Q: What does HSE06 give for a (10-10) slab of Zr3Ti3SiAs2 (P-62m, #189) (film thickness 6.0 Å) (remark: doubtful: it includes the strain energy of another functional's geometry)?
A: The surface formation energy is 2.0 J/m².

Q: What does AM05 give for a (100) slab of CsKPdH4 (I-4m2, #119) (film thickness 9.1 Å) (remark: doubtful: it includes the strain energy of another functional's geometry)?
A: The surface formation energy is 0.2 J/m².

Q: What does r2SCAN give for a (100) slab of tetragonal Heusler FeRh2Sn (film thickness 8.2 Å)?
A: The surface formation energy is 1.9 J/m².

Task: estimate the HSE06 result for the (100) surface of BaCu2HfSe4 (I222) (12.6 Å film).
Answer: surface formation energy 0.4 J/m²